Computed values

zinc-blende AsGa [F-43m], iridium interstitial defect (Ir_i), charge +2, spin 1/2, about Cs symmetry, nucleus: Ga with 4 As at 2.46 to 2.47 Å, 4.14 Å from the atom with the most spin by HSE06 (remark: rough, as it's sensitive to the k-mesh; the isotropic part lacks core polarization) → isotropic hyperfine parameter a(⁶⁹Ga) 87.3 MHz, ⁶⁹Ga anisotropic hyperfine parameter b (A∥ = a + 2b) 6.21 MHz
wurtzite GaN [P6_3mc], beryllium–vacancy complex (Be_Ga–V_N), charge +1, spin 1/2, about C3v symmetry, nucleus: Ga with 4 N at 1.94 to 1.95 Å, 3.22 Å from the atom with the most spin by PBEsol on HSE06 geometries (remark: this charge is never the stable one; rough, as it's sensitive to the k-mesh; the isotropic part lacks core polarization) → isotropic hyperfine parameter a(⁶⁹Ga) 23.7 MHz, ⁶⁹Ga anisotropic hyperfine parameter b (A∥ = a + 2b) 1.10 MHz
zinc-blende GaP [F-43m], oxygen–vacancy complex (O_P–V_Ga), charge -1, spin 1/2, about C1 symmetry, nucleus: Ga with 4 P at 2.36 to 2.41 Å, 5.58 Å from the atom with the most spin by r2SCAN on HSE06 geometries (remark: the isotropic part lacks core polarization; in a test radical the isotropic part was over 25% off the all-electron value) → isotropic hyperfine parameter a(⁶⁹Ga) 37.4 MHz, ⁶⁹Ga anisotropic hyperfine parameter b (A∥ = a + 2b) 8.62 MHz
beta-Ga2O3, carbon–silicon complex (C_O–Si_Ga), charge 0, spin 1/2, on the Ga site with 4 O at a mean 1.84 Å and the O site with 3 Ga at a mean 1.87 Å, about C1 symmetry, nucleus: Ga with 1 C at 1.94 Å and 5 O at 1.98 to 2.20 Å, 1.94 Å from the atom with the most spin by PBEsol on HSE06 geometries (remark: the isotropic part lacks core polarization) → isotropic hyperfine parameter a(⁶⁹Ga) -181 MHz, ⁶⁹Ga anisotropic hyperfine parameter b (A∥ = a + 2b) 4.52 MHz